DFT results

Formula; Case; Method; Remark; Result
TMS-functionalized α-cristobalite SiO2(101) with 2.4 O-TMS and 2.4 OH per nm²; "C atom (in a molecule with no bond to the surface; bonded to 3 H and N; one of 6 alike) of intact adsorbed HfCp(NMe2)3, surface coverage 0.61 nm⁻²"; r2SCAN ΔSCF on r2SCAN+rVV10 geometries; "not checked against measurements; one of several forms of this termination"; "C 1s core-level shift relative to C bonded to 3 H and one N in gas-phase CpHf(NMe2)3 -0.75 eV; C 1s XPS binding energy shift due to initial-state effects, relative to C attached to 3 H and N in HfCp(NMe2)3 precursor vapor -0.23 eV; final-state contribution to the C 1s core-level shift relative to C bonded to 3 H and N in gas-phase HfCp(NMe2)3 -0.52 eV"
hydroxylated monoclinic HfO2(001) surface (7.6 bridging OH/nm²); "C atom (bonded to 3 H and C; one of 2 alike) of intact adsorbed iPrOH, surface coverage 0.95 nm⁻²"; HSE06 ΔSCF on r2SCAN+rVV10 geometries; not checked against measurements; carbon 1s binding-energy shift relative to gas-phase (CH3)2CHOH C bonded to 3 H and C, averaged over 2 such atoms -0.12 eV